Simulation summary

* monoclinic Mg3HgO2S2 (C2): r2SCANh (remark: doubtful: it includes the strain energy of another functional's geometry) E_mix (ref. Hg2OS and Mg2OS, both I-42d) -24.10 meV/atom
* monoclinic MgHg3O2S2 (C2): r2SCANh (remark: doubtful: it includes the strain energy of another functional's geometry) E_mix (ref. Hg2OS and Mg2OS, both I-42d) -9.091 meV/atom